[r²SCAN+rVV10] (001)-oriented monoclinic HfO2 after surface hydroxylation (7.6 × 10¹⁴ OH/cm² in bridging sites), Hf atom (in C4H13HfN2O; bonded to 2 N and O, and to 3 O of the surface) of the adsorbed product of the step O-Hf(NMe2)3* + H2O → O-Hf(NMe2)2(OH)* + HNMe2 (earlier: Hf(NMe2)4 binds at O-H and loses NMe2 as HNMe2), θ = 0.95 nm⁻² (remark: the product may have lower forms): minimum Hf–N bond length = 2.06 angstrom, longest Hf–N bond length = 2.07 angstrom, hafnium–oxygen bond length = 2.09 angstrom, shortest Hf(adsorbate)–O(surface) bond length = 2.17 angstrom, max. Hf-O bond length (adsorbate-substrate) = 2.21 angstrom, height above the topmost non-hydrogen atom of the adsorbate-free surface = 1.2 angstrom
[r²SCAN+rVV10] clean W(110) surface, Hf atom (bonded to 3 N and C, and to 3 W of the surface) of intact adsorbed HfCp(NMe2)3, θ = 0.88 nm⁻² (remark: partly dissociated, with a bond stretched by over 18%): minimum Hf–N bond length = 2.05 angstrom, longest Hf–N bond length = 2.26 angstrom, hafnium–carbon bond length = 2.88 angstrom, shortest Hf(adsorbate)–W(surface) bond length = 3.02 angstrom, max. Hf-W bond length (adsorbate-substrate) = 3.23 angstrom, height above the topmost non-hydrogen atom of the adsorbate-free surface = 2.5 angstrom